First-principles data

## H2O2* → OOH* + H* on acac-precovered Ir(111) (3.1 acac/nm²), 1.61 nm² cell, acac: acetylacetonate
rev-vdW-DF2 results
remark: the layer has a lower arrangement that the search missed; the search may have missed a lower arrangement of the layer
O-H distance in the transition state (breaking bond): 1.36 Å
magnitude of the transition state's imaginary frequency (rigid slab): 700 cm-1
net Bader charge on the adsorbate in the transition state: -0.24 e
zero-point correction to the forward barrier: -0.17 eV

## CH3COH(ads) → CH3CO(ads) + H(ads) on the Pt(111) surface
rev-vdW-DF2 results
O-H distance in the transition state (breaking bond): 1.40 Å
magnitude of the transition state's imaginary frequency (rigid slab): 681 cm-1
net Bader charge on the adsorbate in the transition state: 0.26 e
zero-point correction to the forward barrier: -0.16 eV

## Hacac* → acac* + H* on the Rh(100) surface, Hacac: acetylacetone (enol), acac: acetylacetonate
rev-vdW-DF2 results
O-H distance in the transition state (breaking bond): 1.36 Å
magnitude of the transition state's imaginary frequency (rigid slab): 1213 cm-1
net Bader charge on the adsorbate in the transition state: -0.52 e
zero-point correction to the forward barrier: -0.19 eV

## COH* → CO* + H* on the Al-terminated Ni2Al3(10-11) surface
rev-vdW-DF2 results
O-H distance in the transition state (breaking bond): 1.42 Å
magnitude of the transition state's imaginary frequency (rigid slab): 1326 cm-1
net Bader charge on the adsorbate in the transition state: -2.85 e
zero-point correction to the forward barrier: -0.16 eV

## HCOOH(ads) → HCOO(ads) + H(ads) on chd-precovered (1.2 nm⁻²) Ru(10-15), 1.69 nm² cell, chd: 1,3-cyclohexadiene
rev-vdW-DF2 results
O-H distance in the transition state (breaking bond): 1.36 Å
magnitude of the transition state's imaginary frequency (rigid slab): 1058 cm-1
net Bader charge on the adsorbate in the transition state: -0.41 e
zero-point correction to the forward barrier: -0.18 eV

## H2O* → OH* + H* on Mo(110) already carrying 1.7 × 10¹⁴ C6H6/cm², supercell area of 1.75 nm²
rev-vdW-DF2 results
O-H distance in the transition state (breaking bond): 1.18 Å
magnitude of the transition state's imaginary frequency (rigid slab): 1022 cm-1
net Bader charge on the adsorbate in the transition state: -0.39 e
zero-point correction to the forward barrier: -0.18 eV